First-principles data

| compound | symmetry | system | theory | conduction-band effective mass [mₑ] |
|---|---|---|---|---|
| InGa2P3 | I-4m2 | -2.4% uniaxial strain along [100] | rVV10 | 0.09 |